## Na<sub>2</sub>ZnSnS<sub>4</sub> [I-42m, no. 121]
PET-MAD-S 1.6 (machine-learned potential) results
elastic stiffness constant C<sub>44</sub>: 3.96 GPa
Voigt-Reuss-Hill Poisson ratio ν<sub>VRH</sub>: 0.397

## La<sub>3</sub>Zn<sub>2</sub>N<sub>3</sub>P<sub>2</sub> [I4/mmm, no. 139]
MACE-MPA-0 (machine-learned potential) results
elastic stiffness constant C<sub>44</sub>: 14.98 GPa
Voigt-Reuss-Hill Poisson ratio ν<sub>VRH</sub>: 0.347
polycrystalline longitudinal sound velocity: 4.576 km/s
polycrystalline transverse sound velocity: 2.215 km/s
Debye temperature from elastic constants: 287.3 K

## Al<sub>5</sub>As<sub>4</sub>Bi [I-4, no. 82]
GFN1-xTB (tight binding) results
elastic stiffness constant C<sub>44</sub>: 28.60 GPa
Voigt-Reuss-Hill Poisson ratio ν<sub>VRH</sub>: 0.325
polycrystalline longitudinal sound velocity: 4.327 km/s
polycrystalline transverse sound velocity: 2.204 km/s
Debye temperature from elastic constants: 253.5 K

## WCo<sub>4</sub>Pt [F-43m, no. 216]
PBEsol results
elastic stiffness constant C<sub>44</sub>: 137.9 GPa
maximum atom-resolved spin moment: 0.704 μ_B
Voigt-Reuss-Hill Poisson ratio ν<sub>VRH</sub>: 0.294
polycrystalline longitudinal sound velocity: 5.655 km/s
polycrystalline transverse sound velocity: 3.055 km/s
Debye temperature from elastic constants: 448.7 K

## MnFe<sub>5</sub>Ni [R3m, no. 160]
MACE-MPA-0 (machine-learned potential) results
elastic stiffness constant C<sub>44</sub>: 42.70 GPa
Voigt-Reuss-Hill Poisson ratio ν<sub>VRH</sub>: 0.307
polycrystalline longitudinal sound velocity: 4.712 km/s
polycrystalline transverse sound velocity: 2.486 km/s
Debye temperature from elastic constants: 368.1 K

## RbCuF6 [R-3], on the lattice of CsCuF6
r²SCAN results
elastic stiffness constant C<sub>44</sub>: 3.69 GPa
Voigt-Reuss-Hill Poisson ratio ν<sub>VRH</sub>: 0.275
polycrystalline longitudinal sound velocity: 2.017 km/s
polycrystalline transverse sound velocity: 1.123 km/s
Debye temperature from elastic constants: 146.6 K

## La<sub>2</sub>TaPt<sub>4</sub>Si<sub>3</sub> [P-4m2, no. 115], lattice parameters set to Ca<sub>2</sub>TaPt<sub>4</sub>Si<sub>3</sub> values
PET-OMat-S (machine-learned potential) results
elastic stiffness constant C<sub>44</sub>: 79.85 GPa
Voigt-Reuss-Hill Poisson ratio ν<sub>VRH</sub>: 0.362
polycrystalline longitudinal sound velocity: 4.492 km/s
polycrystalline transverse sound velocity: 2.089 km/s
Debye temperature from elastic constants: 265.9 K

## Y3Rh2LiIn3 [P-62m]
PET-OMAD-S (machine-learned potential) results
elastic stiffness constant C<sub>44</sub>: 50.79 GPa
Voigt-Reuss-Hill Poisson ratio ν<sub>VRH</sub>: 0.299
polycrystalline longitudinal sound velocity: 4.135 km/s
polycrystalline transverse sound velocity: 2.213 km/s
Debye temperature from elastic constants: 268.5 K

## Co4Pd3 [I4/mmm]
EAM (force field) results
elastic stiffness constant C<sub>44</sub>: 92.26 GPa
Voigt-Reuss-Hill Poisson ratio ν<sub>VRH</sub>: 0.356
polycrystalline longitudinal sound velocity: 5.090 km/s
polycrystalline transverse sound velocity: 2.406 km/s
Debye temperature from elastic constants: 344.0 K

## In4Si3GeO14 [R-3m]
MACE-MPA-0 (machine-learned potential) results
elastic stiffness constant C<sub>44</sub>: 117.2 GPa
Voigt-Reuss-Hill Poisson ratio ν<sub>VRH</sub>: 0.316
polycrystalline longitudinal sound velocity: 7.232 km/s
polycrystalline transverse sound velocity: 3.752 km/s
Debye temperature from elastic constants: 577.5 K

## Co<sub>3</sub>Ag<sub>4</sub>Cu<sub>5</sub> [P3m1, no. 156]
EAM (force field) results
elastic stiffness constant C<sub>44</sub>: 31.81 GPa
Voigt-Reuss-Hill Poisson ratio ν<sub>VRH</sub>: 0.371
polycrystalline longitudinal sound velocity: 4.298 km/s
polycrystalline transverse sound velocity: 1.943 km/s
Debye temperature from elastic constants: 272.4 K

## PtIrCu<sub>2</sub>Al<sub>6</sub> [P3m1, no. 156]
MACE-MPA-0 (machine-learned potential) results
elastic stiffness constant C<sub>44</sub>: 65.17 GPa
Voigt-Reuss-Hill Poisson ratio ν<sub>VRH</sub>: 0.281
polycrystalline longitudinal sound velocity: 5.594 km/s
polycrystalline transverse sound velocity: 3.089 km/s
Debye temperature from elastic constants: 411.3 K